Computed values

[ωB97M-V/SMD//B3LYP-D4] Si–Si bond cleavage by water in the Si cluster model Si(SiH₃)F₂-SiH₃ in the aqueous phase, microsolvated by 3 additional waters, in pure water, associative channel (remark: this method missed its lab check): electronic energy of the reactant complex relative to the separated reactants = -31.0 kJ/mol, electronic energy of the first transition state relative to the separated reactants (Si-O forms and 2 H transfers) = 3.4 kJ/mol, electronic energy of the first intermediate relative to the separated reactants (adduct) = -25.4 kJ/mol, electronic energy of the second transition state relative to the separated reactants (Si-Si breaks) = 33.1 kJ/mol, electronic energy of the second intermediate relative to the separated reactants (with the bond broken and a new group on the center) = 29.1 kJ/mol, electronic energy of the third transition state relative to the separated reactants (3 H transfers) = 35.2 kJ/mol
[transition-state theory on ωB97M-V//r2SCAN+rVV10] (0001)-oriented β-Si₃N₄ with a mixed surface termination of F (6.0 per nm²) and NH (6.0 per nm²), ligand transfer F* + Al(CH3)3 → CH3* + AlF(CH3)2, which hands CH3 to a top Si atom (originally bonded to 3 N and 1 F), 1.50 nm² surface cell (remark: r2SCAN+rVV10 missed its lab check on barriers; a higher saddle may lie on the way): log10 of the rate of crossing the barrier in s⁻¹ (from the gas at 1 Torr, per free site, 150 °C) = -11.9, log10 of the rate of crossing the barrier in s⁻¹ (from the gas at 1 Torr, per free site, 250 °C) = -9.9, log10 of the rate of crossing the barrier in s⁻¹ (from the gas at 1 Torr, per free site, 350 °C) = -8.6, log10 of the rate constant of crossing the barrier in s⁻¹ (from the adsorbed state, 150 °C) = -7.0, log10 of the rate constant of crossing the barrier in s⁻¹ (from the adsorbed state, 250 °C) = -3.6, log10 of the rate constant of crossing the barrier in s⁻¹ (from the adsorbed state, 350 °C) = -1.3
[r2SCAN + spin-orbit coupling + Boltzmann transport with a constant mean free path] AgTe₃ [Im3̄m], geometry optimized at the r²SCAN level (remark: not checked against measurements; without dispersion, so weakly bound layers or chains may lie too far apart; the lattice has imaginary phonons at 295 K in one or more functionals): transverse orbital magnetoresistance Δρ/ρ (averaged over three axes, with field times mean free path at 100 T nm) = 2.5 %, transverse orbital magnetoresistance Δρ/ρ (averaged over three axes, with field times mean free path at 1000 T nm) = 53 %, longitudinal orbital magnetoresistance Δρ/ρ (averaged over three axes, with field times mean free path at 100 T nm) = 0.49 %, longitudinal orbital magnetoresistance Δρ/ρ (averaged over three axes, with field times mean free path at 1000 T nm) = 6.1 %
[optB88-vdW//r2SCAN+rVV10] clean (100) surface of TiN, reaction MoO2Cl2 → MoO2Cl* + Cl* at a full inhibitor layer of butylphosphonic acid (bound by BuPO3H2 → PC4H10O3* + ½ H2; 5.6 per nm²), less one molecule per cell,, 1.78 nm² supercell (remark: not checked against measurements; the adsorbed precursor is ionized, so this holds only at about one per cell): activation barrier (from the adsorbed state) = 1.11 eV
[LAK on r2SCAN geometries] amorphous InGaZnO_x (In/Ga/Zn molar ratio 1/1/2), O atom (bonded to 2 Ga and 2 Zn; 2.61 Å from the defect) at interstitial H (charge -1; as H on metal; nearest metals Zn at 1.6 Å, Zn at 1.9 Å, Zn at 2.6 Å, Ga at 2.8 Å and Zn at 3.2 Å) (remark: such values missed their lab check; a learned potential made the glass; usually not the lowest form at this charge): quadrupole coupling C_Q of ¹⁷O = 2.69 MHz
[HSE] Zn₅Ba [Cmcm], structure relaxed with r2SCAN, axes chosen so that a > b > c: product ρλ of resistivity and mean free path (constant mean free path, along a) = 25.0 ×10⁻¹⁶ Ω m², product ρλ of resistivity and mean free path (constant mean free path, along b) = 20.0 ×10⁻¹⁶ Ω m², product ρλ of resistivity and mean free path (constant mean free path, along c) = 15.1 ×10⁻¹⁶ Ω m², product ρλ of resistivity and mean free path (constant mean free path, from the conductivity's mean over directions) = 19.2 ×10⁻¹⁶ Ω m²
[CCSD(T)//ωB97X-D3(BJ)] the gas-phase ion-pair formation e⁻ + HfMeCl2 → HfCl2⁺ + CH3⁻ + e⁻ (remark: not checked against measurements): thermochemical threshold energy at 0 K = 10.60 eV
[PBE0-D3(BJ)//ωB97X-D3(BJ)] reactant complex of the gas-phase reaction Al(CH3CH(CH3)O)(CH3)2 + SiH(OSiH3)3 → Al(Si(OSiH3)3)(CH3CH(CH3)O)(CH3) + CH4, singlet; second reactant: a molecular model of a hydride; surface modeled: silica (remark: not checked against measurements): enthalpy at 298 K relative to the separated reactants = -98.4 kJ/mol
[r2SCAN-D4//ωB97X-D3(BJ)] gas-phase insertion reaction of SiCl₂ with NbI₅ giving Nb(SiCl₂I)I₄ (remark: the same calculation in ωB97M-V missed its lab check on transition metals' reaction enthalpies; the bond is only partly broken in the product): reaction enthalpy at 298 K = -138.7 kJ/mol
[r²SCAN] zircon (ZrSiO₄), nitrogen substitutional on oxygen, most favourable atomic arrangement for each defect charge (remark: the supercell may bias an open shell's anisotropy; not checked against measurements): lowest principal value of the elastic dipole (positive if it expands the crystal) (charge 0) = 1.3 eV, middle principal value of the elastic dipole (positive if it expands the crystal) (charge 0) = 3.4 eV, highest principal value of the elastic dipole (positive if it expands the crystal) (charge 0) = 6.6 eV
[harmonic transition-state theory on optB88-vdW//rev-vdW-DF2] breakdown of Al(CH₂CHCH₂)Cl already adsorbed on Al/Ni-terminated NiAl(110) into AlCl* and CH₂CHCH₂* (remark: the same calculation in rev-vdW-DF2 missed its lab check on barriers; the saddle has no imaginary mode on a rigid slab): log10 of the forward rate constant in s⁻¹ (200 °C) = 6.7, log10 of the forward rate constant in s⁻¹ (300 °C) = 7.5, log10 of the forward rate constant in s⁻¹ (400 °C) = 8.1, log10 of the backward rate constant in s⁻¹ (300 °C, per site at unit coverages) = 10.5
[optB88-vdW//rev-vdW-DF2] reaction Al(hfac)I2* → AlI2* + hfac* on Al-terminated θ-CuAl2(001), hfac: hexafluoroacetylacetonate (remark: the same calculation in rev-vdW-DF2 missed its lab check): energy of the transition state relative to the gas-phase reactant = -2.58 eV
[PBE0-D3(BJ)//ωB97X-D3(BJ)] gaseous W(N2), name: (dinitrogen)tungsten (remark: not checked against measurements; a ground state's spin is unsure): adiabatic electron affinity = 1.12 eV, anion vertical detachment energy = 1.14 eV
[r2SCAN+rVV10] densified vitreous SiO₂, reaction Si-O + HF → Si-F + H-O of one molecule with one Si-O bond, post-reaction structure for a 1.63 Å scissile bond chosen as representative, where the attacked silicon had 4 O ligands and the leaving oxygen bound 2 Si at 131° to the bond (remark: the glass is a bond-switching model): Bader charge of the attacked Si = 3.28 e, Bader charge of the leaving O = -1.49 e, Bader charge of the molecule's F = -0.85 e, Bader charge of the transferred H = 0.68 e
[rev-vdW-DF2] Ru(CH₂CHCHCH)* → Ru* + CH₂CHCHCH* on the Ru(101̄1) surface (remark: this method puts whole depositions too far uphill): reaction energy (each species adsorbed separately) = -0.13 eV
[RPBE] Mo adatom on Al-terminated A15 Mo3Al(210), lowest-energy termination, no surface reconstruction (remark: the same calculation in r2SCAN missed its lab check on pure metals' adatoms; this ideal face wouldn't be stable in equilibrium): migration barrier (along [001]) = 1.26 eV, activation energy of diffusion, formation plus migration (along [001], stoichiometric crystal at 300 °C) = 1.60 eV